Simulation summary

With PET-OMat-S (machine-learned potential), we obtain for BaCuGa<sub>3</sub> [I4mm, No. 107] an atomic volume of 22.0 Å3/atom.

With DFT-r2SCAN, we obtain for ZrTa<sub>2</sub>MoSi<sub>2</sub> [Cm, No. 8] an atomic volume of 16.3 Å3/atom.

With DFT-r2SCAN, we obtain for LaPdIrGe<sub>2</sub> [I-4m2, No. 119] (lattice parameters set to LaCoIrGe<sub>2</sub> values) an intrinsic resistivity at 300 K of 53.2 uOhm cm.

Calculations on Sr<sub>2</sub>AuAl<sub>7</sub> [P-4m2, No. 115] with OFR2 yield an atomic volume of 21.4 Å3/atom.